MgO [Fm-3m], Tc on Mg's site, charge +2, spin 3/2, about Oh symmetry, nucleus: Tc with 6 O at 2.02 Å, part of the defect and with the most spin by r2SCAN on HSE06 geometries (remark: transition-metal guests' couplings missed their lab check; the orbital term is left out, and may be large) => a<sub>iso</sub> for technetium-99 -336 MHz, technetium-99 anisotropic hyperfine coupling b (A∥ = a + 2b) 0.00 MHz
SiO<sub>2</sub> on (1-100)-oriented SiC (4H polytype), O atom (bonded to 1 C at 1.46 Å and 1 Si at 1.66 Å with an angle of 108°; 6.2 Å from the defect's centre; 1.0 Å into the amorphous SiO2 from the interface) at interstitial H (charge +1; 1.3 Å into the amorphous SiO2 from the interface) in a stack by PBEsol ΔSCF on HSE06 geometries (remark: atoms' shifts narrowly missed their lab check; one small model of the interface) => O 1s core-level shift relative to the same atom in the defect-free structure 0.28 eV, initial-state O 1s binding energy shift relative to the same atom in the defect-free structure 0.29 eV, core-hole screening contribution to the O 1s shift with respect to the same atom in the absence of the defect -0.01 eV
gas-phase protolysis Sc(acac)3 + HI → Sc(acac)2I + Hacac, Hacac: acetylacetone (enol), acac: acetylacetonate by PW6B95-D3(BJ)//ωB97X-D3(BJ) (remark: the same calculation in ωB97M-V missed its lab check on transition metals' reaction enthalpies) => enthalpy change of the reaction at 298 K 31.5 kJ mol⁻¹
RuH<sub>2</sub>(PF<sub>3</sub>)<sub>3</sub> adsorbed on the Al/Ru-terminated RuAl(110) surface by rev-vdW-DF2 (remark: some starts fell apart, so it may be short-lived) => total net Bader charge summed over the adsorbate atoms -1.13 e, ΔΦ (after minus before adsorption) at one adsorbate per 1.77 nm² 0.28 eV, upper end of the adsorbate's harmonic vibrational spectrum 1256 cm-1